Calculated properties

In2O7Po2 in Fd-3m | r²SCANh | calculated smallest valence-to-conduction band separation at the same k-point: 2.89 eV | calculated SOC-corrected band gap: 2.49 eV | D_calc: 8.62 g/cm^3 | decomposition energy ΔEd (compound minus competing phases): 165 meV per atom